TiVO4 [I-4m2], (100) surface, 5.7 Å film | PBEsol | work function: 4.6 eV